Simulation summary

With harmonic transition-state theory on rev-vdW-DF2, we obtain for the reaction Mo((CH3)3CN)2(C2H5)Cl* → Mo((CH3)3CN)2Cl* + C2H5* on Mo(110) (remark: this method missed its lab check on barriers; a bond is so stretched that an adsorbate may be little more than its pieces; an earlier saddle may be higher) a log10(kf/s⁻¹) at 200 °C of 11.3, a log10(kf/s⁻¹) at 300 °C of 11.5 and a log10(kf/s⁻¹) at 400 °C of 11.7.
Calculations on decomposition of adsorbed CH2OH to adsorbed CH2 and adsorbed OH on Al-terminated θ-CuAl2(001) with harmonic transition-state theory on RPBE//rev-vdW-DF2 yield a log10(kf/s⁻¹) at 200 °C of 8.7, a log10(kf/s⁻¹) at 300 °C of 9.5, a log10(kf/s⁻¹) at 400 °C of 10.2 and a log₁₀(k_−1/s⁻¹), reverse step, per site with θ = 1 for each reacting adsorbate, T = 300 °C of -7.8.
With harmonic transition-state theory on RPBE//rev-vdW-DF2, we obtain for the reaction N(CH3)2* + N2H4* → HN(CH3)2* + NH2NH* on N-terminated ε-TaN(10-11) a 200 °C forward rate constant per site at unit coverages, log10(k/s⁻¹) of 9.4, a 300 °C forward rate constant per site at unit coverages, log10(k/s⁻¹) of 9.9, a 400 °C forward rate constant per site at unit coverages, log10(k/s⁻¹) of 10.3 and a log₁₀(k_−1/s⁻¹), reverse step, per site with θ = 1 for each reacting adsorbate, T = 300 °C of 5.4.
With harmonic transition-state theory on r²SCAN+rVV10//rev-vdW-DF2, we obtain for the reaction Ti(N(CH3)2)2Cl* + AlH(CH3)2Cl* → TiH(N(CH3)2)2Cl* + Al(CH3)2Cl* on Al-terminated γ-TiAl(110) (remark: the same calculation in rev-vdW-DF2 missed its lab check on barriers; a bond is so stretched that an adsorbate may be little more than its pieces; the barrier may be far too high, as the path may not begin at the reactant's lowest pose; the slab's lower magnetic state isn't used) a 200 °C forward rate constant per site at unit coverages, log10(k/s⁻¹) of 0.7, a 300 °C forward rate constant per site at unit coverages, log10(k/s⁻¹) of 2.7 and a 400 °C forward rate constant per site at unit coverages, log10(k/s⁻¹) of 4.1.
Calculations on the dissociation of an adsorbed C6 chain into CCCCC* and C* on the Ru(0001) surface (chain-C6: a chain of bare carbon atoms) with harmonic transition-state theory on optB88-vdW//rev-vdW-DF2 (remark: the same calculation in rev-vdW-DF2 missed its lab check on barriers) yield a log10(kf/s⁻¹) at 200 °C of 1.0, a log10(kf/s⁻¹) at 300 °C of 3.0, a log10(kf/s⁻¹) at 400 °C of 4.4 and a log₁₀(k_−1/s⁻¹), reverse step, per site with θ = 1 for each reacting adsorbate, T = 300 °C of -0.8.
With harmonic transition-state theory on RPBE//rev-vdW-DF2, we obtain for the reaction NiCl* → Ni* + Cl* on Al/Ni-terminated NiAl(110) precovered with 6.4 CH per nm² (A = 0.94 nm²) (remark: the surface itself rearranges; the layer rearranges into a lower form than its reference; the layer has a lower arrangement that the search missed; counts from the reactant's rearranged layer) a log10(kf/s⁻¹) at 200 °C of 9.3, a log10(kf/s⁻¹) at 300 °C of 9.8 and a log10(kf/s⁻¹) at 400 °C of 10.2.
With harmonic transition-state theory on r²SCAN+rVV10//rev-vdW-DF2, we obtain for the decomposition of adsorbed Al(N(CH3)2)3Cl to adsorbed Al(N(CH3)2)3 and adsorbed Cl on IrAl(110) terminated by both Al and Ir (remark: the same calculation in rev-vdW-DF2 missed its lab check on barriers) a log10(kf/s⁻¹) at 200 °C of 3.1, a log10(kf/s⁻¹) at 300 °C of 4.9, a log10(kf/s⁻¹) at 400 °C of 6.2 and a log₁₀(k_−1/s⁻¹), reverse step, per site with θ = 1 for each reacting adsorbate, T = 300 °C of 2.2.
Calculations on SiH2OCH(CH2N(CH3)2)(CH3)_ad → dmap_ad + SiH2_ad at the (111) surface of NiSi2 (Si-terminated) (dmap: 1-dimethylamino-2-propoxide) with harmonic transition-state theory on optB88-vdW//rev-vdW-DF2 (remark: the same calculation in rev-vdW-DF2 missed its lab check on barriers) yield a log10(kf/s⁻¹) at 200 °C of 5.3, a log10(kf/s⁻¹) at 300 °C of 6.8, a log10(kf/s⁻¹) at 400 °C of 7.9 and a log₁₀(k_−1/s⁻¹), reverse step, per site with θ = 1 for each reacting adsorbate, T = 300 °C of 7.0.
With harmonic transition-state theory on RPBE//rev-vdW-DF2, we obtain for Pt(CH2)* fragmentation yielding Pt* and CH2* on PtSi(011) with Si as the terminating layer (crystal axes b < a < c) (remark: the saddle has no imaginary mode on a rigid slab) a log10(kf/s⁻¹) at 200 °C of 6.7, a log10(kf/s⁻¹) at 300 °C of 7.7, a log10(kf/s⁻¹) at 400 °C of 8.4 and a log₁₀(k_−1/s⁻¹), reverse step, per site with θ = 1 for each reacting adsorbate, T = 300 °C of 11.3.
With harmonic transition-state theory on r²SCAN+rVV10//rev-vdW-DF2, we obtain for the reaction AlH2(iPr-amd)* → AlH(iPr-amd)* + H* on Cu(111) (iPr-amd: N,N'-diisopropylacetamidinate) (remark: the same calculation in rev-vdW-DF2 missed its lab check on barriers) a log10(kf/s⁻¹) at 200 °C of 13.0, a log10(kf/s⁻¹) at 300 °C of 13.1, a log10(kf/s⁻¹) at 400 °C of 13.1, a log₁₀(k_−1/s⁻¹), reverse step, per site with θ = 1 for each reacting adsorbate, T = 300 °C of 9.9 and a log10 of the fraction of gas-phase collisions with the surface that lead to reaction at 300 °C of 0.0.
With harmonic transition-state theory on RPBE//rev-vdW-DF2, we obtain for loss of one Br atom from adsorbed SiBr2 to the surface, forming SiBr* and Br*, on Si-terminated Mo3Si(110) a log10(kf/s⁻¹) at 200 °C of 9.9, a log10(kf/s⁻¹) at 300 °C of 10.5, a log10(kf/s⁻¹) at 400 °C of 10.8, a log₁₀(k_−1/s⁻¹), reverse step, per site with θ = 1 for each reacting adsorbate, T = 300 °C of 9.0 and a log10 of the fraction of gas-phase collisions with the surface that lead to reaction at 300 °C of 0.0.
With harmonic transition-state theory on optB88-vdW//rev-vdW-DF2, we obtain for SiClN(CH3)2* → N(CH3)2* + SiCl* on Si-terminated tetragonal WSi2(112) (remark: the same calculation in rev-vdW-DF2 missed its lab check on barriers) a log10(kf/s⁻¹) at 200 °C of 11.6, a log10(kf/s⁻¹) at 300 °C of 11.9, a log10(kf/s⁻¹) at 400 °C of 12.1 and a log₁₀(k_−1/s⁻¹), reverse step, per site with θ = 1 for each reacting adsorbate, T = 300 °C of 9.7.